crystal	symmetry	system	functional	result
CrRh	Cmmm, No. 65	(100) slab, d$_{slab}$ = 5.7 Å	MACE-MPA-0 (machine-learned potential)	surface energy 2.37 J/m2
eta-Ta$_{2}$N$_{3}$	-	-	GAM	density of states within about 0.4 eV of the Fermi level 0.306 states/eV per atom